Simulation summary

## bare Mo(110) vs. a-SiO2 (4.1 OH/nm²), initial uptake of WCl5 with no inhibitor, gas-phase precursor at a pressure of 10 Pa
transition-state theory on r2SCAN+rVV10 (no better than guessing on published processes) results
remark: this method missed its lab check on sticking probabilities; first steps on ideal surfaces, not a film's selectivity; one patch of a glass that a learned potential made; the slab has a lower form; this approach missed its lab check on selectivity; uptake on Mo(110) may be too high
log10 of the ratio of the uptake rate on Mo(110) to that on SiO2 at 250 °C: 0.1
log10 of the ratio of the uptake rate on Mo(110) to that on SiO2 at 400 °C: 0.7
log10 of the ratio of the uptake rate on Mo(110) to that on SiO2 at 550 °C: 1.2